DFT results

Ni6Au3Zn2Cu (C2/m) by mBEEF -> net magnetic moment 0.3 μB per atom